Computed values

[HSE06] triclinic Ag3Cu3P2S8 (P1, No. 1), (01-1)-oriented surface, terminated by AgS over AgS and Cu, from the bulk band edges: E_vac − E_CBM = 3.3 eV
[r2SCAN+U] orthorhombic SrFe3(PO4)3 (Imma, No. 74), (110)-oriented surface, terminated by a half-occupied layer of Fe over O, from the bulk band edges: E_vac − E_CBM = 4.7 eV
[r²SCAN] monoclinic Cu3In2GaSe6 (C2, No. 5), (001)-oriented surface, terminated by Se over CuIn, from the bulk band edges: E_vac − E_CBM = 4.8 eV
[HSE06] rhombohedral Ge2TeSe (R-3m, No. 166), (10-14)-oriented surface, terminated by Ge2TeSe over Ge2TeSe, from the bulk band edges: E_vac − E_CBM = 3.7 eV
[r²SCAN] La2CuO4 (Cmce), (001) surface, ending in half a plane of O over O, from the bulk band edges: E_vac − E_CBM = 3.7 eV
[r²SCAN] rhombohedral MgAl10O16 (R3m, No. 160), (11-20)-oriented surface, terminated by a half-occupied layer of Al4O8 over MgAl6O8, from the bulk band edges: E_vac − E_CBM = 1.4 eV
[r²SCAN] monoclinic Sr3Ga2P4 (C2/c, No. 15), (110)-oriented surface, terminated by GaP over Sr, from the bulk band edges: E_vac − E_CBM = 2.3 eV
[HSE06] tetragonal Zn5TeSe4 (I-4m2, No. 119), (001)-oriented surface, terminated by a half-occupied layer of Zn over Se, Zn, Se, Zn and Te, from the bulk band edges: E_vac − E_CBM = 3.6 eV
[HSE06] γ-tellurium(IV) oxide (P212121, No. 19), (010)-oriented surface, terminated by Te over O, from the bulk band edges: E_vac − E_CBM = 2.2 eV
[HSE06] tetragonal FeTiTaO6 (P42nm, No. 102), (100)-oriented surface, terminated by 3 O over FeTiTa, from the bulk band edges: E_vac − E_CBM = 5.3 eV
[r2SCAN+U] monoclinic ScV2O6 (Cm, No. 8), (010)-oriented surface, terminated by ScV2O6 over ScV2O6, from the bulk band edges: E_vac − E_CBM = 5.1 eV
[HSE06] orthorhombic Ca2Si (Pnma), (001) surface, ending in Ca over Si, from the bulk band edges: E_vac − E_CBM = 1.9 eV
[HSE06] orthorhombic potassium pentafluoroantimonate (Cmcm, No. 63), (130)-oriented surface, terminated by 2 F over KSb, from the bulk band edges: E_vac − E_CBM = 0.8 eV
[HSE06] monoclinic zinc fluoborate (C2/c, No. 15), (010)-oriented surface, terminated by 2 F over 2 B (out of B2F4), 4 F (out of B2F4), 2 F and Zn, from the bulk band edges: E_vac − E_CBM = 3.3 eV
[HSE06] monoclinic CsCeF5 (P21/c, No. 14), (010)-oriented surface, terminated by 2 Cs over 4 F, from the bulk band edges: E_vac − E_CBM = 3.5 eV
[HSE06] NaY3SiS7 (P63), (10-10) surface, ending in half a plane of Na over S, from the bulk band edges: E_vac − E_CBM = 1.5 eV
[HSE06] hexagonal BaGa4O7 (P63/m, No. 176), (10-11)-oriented surface, terminated by a half-occupied layer of O over Ba (out of BaO2), 2 O (out of BaO2), Ga, Ga, O, a half-occupied layer of O and Ga, from the bulk band edges: E_vac − E_CBM = 2.7 eV
[r²SCAN] tetragonal Si2BP (I-42d, No. 122), (101)-oriented surface, terminated by Si over P, from the bulk band edges: E_vac − E_CBM = 4.3 eV
[r²SCAN] SbO(PO4) (C2/c), (11-1) surface, ending in half a plane of Sb over O, from the bulk band edges: E_vac − E_CBM = 4.0 eV
[r2SCAN+rVV10] monoclinic C3H12Li2N6O7S (C2/c, No. 15), (100)-oriented surface, terminated by H over O, from the bulk band edges: E_vac − E_CBM = 0.6 eV
[r²SCAN] monoclinic TiSi2O6 (C2/c, No. 15), (11-1)-oriented surface, terminated by O over Si, from the bulk band edges: E_vac − E_CBM = 4.8 eV
[r²SCAN] cubic CaTiO3 (Pm-3m), (100) surface, ending in CaO over TiO2, from the bulk band edges: E_vac − E_CBM = 2.3 eV
[r2SCAN+rVV10] monoclinic Cs3Au2Br11 (P21/c, No. 14), (001)-oriented surface, terminated by Br over Br and AuBr, from the bulk band edges: E_vac − E_CBM = 5.2 eV
[r2SCAN+U+rVV10] monoclinic CsTi2Cl7 (P21/m, No. 11), (001)-oriented surface, terminated by CsCl3 over Ti2Cl, from the bulk band edges: E_vac − E_CBM = 4.0 eV
[r²SCAN] delafossite CuRhO2 (R-3m), (01-15) surface, ending in half a plane of RhO2 over Cu, from the bulk band edges: E_vac − E_CBM = 4.4 eV
[HSE06] triclinic silver bichromate (P-1, No. 2), (100)-oriented surface, terminated by O over O and O, from the bulk band edges: E_vac − E_CBM = 5.3 eV
[HSE06] orthorhombic BiGaO3 (Pcca, No. 54), (100)-oriented surface, terminated by a half-occupied layer of O over O and BiGa, from the bulk band edges: E_vac − E_CBM = 3.2 eV
[r²SCAN] monoclinic CsSbO2 (C2/c, No. 15), (11-1)-oriented surface, terminated by O over Sb, from the bulk band edges: E_vac − E_CBM = 2.1 eV
[HSE06] orthorhombic Ca2BN2F (Pnma, No. 62), (100)-oriented surface, terminated by Ca over F, from the bulk band edges: E_vac − E_CBM = -0.5 eV
[HSE06] MgVO3 (Cmcm), (010) surface, ending in O over MgV, from the bulk band edges: E_vac − E_CBM = 3.2 eV
[HSE06] trigonal Mg3BiSb (P3m1, No. 156), (10-11)-oriented surface, terminated by Mg over Sb, from the bulk band edges: E_vac − E_CBM = 3.3 eV
[r²SCAN] orthorhombic Cu2CdSiS4 (Pmn21, No. 31), (110)-oriented surface, terminated by CdS over CuS, from the bulk band edges: E_vac − E_CBM = 3.5 eV